{"formula": "LiRhSe2", "sg": "R-3m", "xc": "DFT (PBEsol)", "remark": "doubtful", "effective mass of electrons [m_e]": 0.31}
{"formula": "AsCdF6Rb", "sg": "P312", "xc": "r²SCAN+D3(BJ)-ATM", "remark": "doubtful", "effective mass of electrons [m_e]": 3.31}